Calculations on triclinic NbOF$_{3}$ (P$\bar{1}$, No. 2) with HSE yield a theoretical smallest direct gap of 5.51 eV and a theoretical E$_{g}$ (with SOC) of 5.45 eV.